Co3Cu (P4/mmm, tetragonal), (110) face, t_film = 7.0 Å by PBEsol → nearest-neighbor distance averaged over all atoms 2.386 angstrom, vertical distance between the film's topmost and bottommost nuclei 5.264 angstrom, closest atom–atom distance 2.341 angstrom
α-SnS, As substituting for Sn, substitution level 1/16 by PBEsol (remark: doubtful: it relaxed to a cell whose proportions differ from the given one's by over 8%) → substitutional energy 1.5 eV
Fe6ZrGe4 (R-3m, rhombohedral), (0001) face, t_film = 13.1 Å by SOGGA (remark: not the ground state) → mean density of states in a window of roughly ±0.2 eV centred on E_F 1.011 states/eV per atom, spin polarization around the Fermi energy -11.32 %, maximum site-projected spin moment 2.433 Bohr magnetons
V2CrW (Imm2, orthorhombic) by SevenNet-l3i5 (machine-learned potential) → cell volume per atom 14 Å³/atom
PdNiIn3 (P-3m1, trigonal), (11-20) face, t_film = 6.7 Å by r2SCAN → work function φ 4.4 eV
SrH2S2 (P-3m1, trigonal) by HSE06+D3 → theoretical band gap E_g 4.7 eV
ordered InSe0.5S0.5 (Pmn2_1, orthorhombic), (110) face, t_film = 7.6 Å by PBEsol → EA 4.6 eV
Na2Mn3Cl8 (R-3m, rhombohedral) by PBEsol+SOC → maximum site-projected spin moment 4.444 Bohr magnetons, largest magnitude of the atomic orbital moment μ_L 0.003 Bohr magnetons
ordered YAs0.2Sb0.8 (I4/mmm, tetragonal), (100) face, t_film = 8.6 Å by PBEsol → specific surface energy 1.2 J/m²
Pt8Sn (I4/mmm) by PBEsol (remark: without LO-TO splitting) → highest-frequency Γ mode without LO–TO splitting 179 cm-1
Ga4BP4Sb, film with its surfaces parallel to the (11-20) planes, film thickness ~8 Å, plane indexed on the ordered lattice, N replacing the outermost P atoms by WC → ionisation energy 4.6 eV
Ag2ZnIn (I4/mmm, tetragonal), (100) face, t_film = 8.3 Å by r2SCAN → nearest-neighbor distance averaged over all atoms 2.863 angstrom, vertical distance between the film's topmost and bottommost nuclei 7.007 angstrom, closest atom–atom distance 2.823 angstrom
Sc2CuGa2 (P4/mbm, tetragonal), (100) face, t_film = 6.4 Å by HSE06 → mean density of states in a window of roughly ±0.2 eV centred on E_F 0.666 states/eV per atom
ZrPS (P4/nmm, tetragonal) by r2SCAN → mean density of states in a window of roughly ±0.2 eV centred on E_F 0.299 states/eV per atom
HfP2O6F2 (P-3m1), sheet, 1 layer by rVV10 → ionisation energy 8.1 eV
Ca2Au3Zn4Al (P-4m2, tetragonal), neutral Al antisite on the Au site (5-fold site), 30 atoms per supercell, pure elements as reference by SCAN+rVV10 (remark: doubtful: it includes the strain energy of another functional's geometry) → energy of formation 1.3 eV
Sc4IrCu2In (R-3m), (11-20) surface, 11.6 Å film by r2SCAN → specific surface energy 1.3 J/m²
YVO4 (C2/c, monoclinic), Pb substituting for vanadium, substitution level 1/4 by r2SCAN0 → theoretical largest energy gap near the Fermi level 3.829 eV, theoretical HOMO-LUMO gap 0.000 eV, net spin magnetization integrated over the cell 1 Bohr magnetons, maximum site-projected spin moment 0.212 Bohr magnetons [observed: undoped YVO4 (I41/amd): band gap 3.5 eV]
BeP2 (P2_1/c, monoclinic), (001) face, t_film = 3.4 Å by PBEsol+D3(BJ) → ionisation energy 5.5 eV
Hf2TiC3 (P-3m1), B substituting for C (site 3 of 4), 1 in 24 by PBEsol → mean density of states in a window of roughly ±0.4 eV centred on E_F 0.172 states/eV per atom
Ni2AgSn (Ama2), (100) surface, 4.4 Å film by HSE06 → theoretical band gap E_g 0.0 eV
Ru2CuAl3 (P4/nmm), neutral C interstitial, 24-atom cell by r2SCAN → mean density of states in a window of roughly ±0.4 eV centred on E_F 0.348 states/eV per atom
Sc5RhGa4 (P4/mmm, tetragonal) by r2SCAN → cell volume per atom 18 Å³/atom
SiC (Cm, monoclinic), B substituting for C (site 3 of 7), 14.3% B substitution by HSE06 → mean density of states in a window of roughly ±0.4 eV centred on E_F 0.103 states/eV per atom